Computed values

| compound | symmetry | case | functional | calculated band gap [eV] |
|---|---|---|---|---|
| FeNaKF4 | I4mm | at 6 GPa | vdW-DF2 | 0.6 |
| In2GaAlS6 | R3 | - | PBE0@PBE | 2.6 |
| HfZrSnTe6 | P3m1 | - | rev-vdW-DF2 | 0.0 |
| PbMgSeTe | P3m1 | - | PBEsol | 0.9 |